Simulation summary

compound & space group & system & functional & result \\
\hline
ZrNbNO3 & P2_1, monoclinic & - & r2SCAN0 & calculated largest spacing between adjacent energy levels near the Fermi level 4.771 eV; calculated energy separation between the highest filled and lowest empty states 4.771 eV \\
Bi2S2Se (100) surface & Immm, orthorhombic & 12.2 Å film & HSE06 & ionization potential 5.6 eV \\